HSE06 gives monoclinic KTl2Co2F7 (potassium thallium cobalt fluoride) in C2, #5 a maximum magnitude of the atomic-sphere moment μ(Co) of 2.63 μB.

r2SCAN gives tetragonal Hf4N3 (hafnium nitride) in I4/mmm, #139 a mean Bader effective charge Q_B of Hf of 1.52 e and a mean Bader effective charge Q_B of N of -2.03 e.

HSE06 gives monoclinic Cs2Rb4Zn2O5 (cesium rubidium zinc oxide) in C2/m, #12 a computed minimum vertical gap between the valence and conduction bands of 3.09 eV and a bandgap calculated with spin–orbit coupling (SOC) of 2.99 eV.

r2SCAN gives rhombohedral Zn5Se4S in R3m, #160 an electron effective mass in the ab plane of 0.15 mₑ and a c-axis electron effective mass of 0.15 mₑ.

r²SCAN+rVV10 gives orthorhombic Ba2InSnTe5 (barium indium tin telluride) in Cmc21, #36 a Ba 5p orbital occupancy per atom of 6.0, an occupied Ba 5p band center relative to the Fermi level of -13.18 eV, an In 5s orbital occupancy per atom of 1.1, an occupied In 5s band center relative to the Fermi level of -6.01 eV, an In 5p orbital occupancy per atom of 1.8 and a Sn 5s orbital occupancy per atom of 1.7.

r²SCAN+rVV10 predicts that YVSeS3 in P-1 has an energy above the hull (EAH) of 132 meV atom⁻¹, an E_coh per atom of 4.94 eV/atom and a crystallographic density D_x of 3.46 g/cm^3.

r²SCAN+rVV10 predicts that monoclinic TiSiTe6 in C2/m, #12 has a mean Bader effective charge Q_B of Ti of 1.44 e, a mean Bader effective charge Q_B of Si of 0.37 e and a mean Bader effective charge Q_B of Te of -0.30 e.

r²SCAN+rVV10 predicts that triclinic Y7C2NI12 in P-1, #2 has a m_e* (7° from [111]) of 1.1 mₑ, a m_e* (17° from [11−1]) of 1.7 mₑ and a m_e* (11° from [1−10]) of 14 mₑ.